Calculated properties

crystal & symmetry & functional & BAl3N3P–BIn3N3P mixing energy (Amm2 endmembers as reference) [meV atom⁻¹] \\
\hline
BAlIn2N3P & Amm2 & r²SCAN & 64.27 \\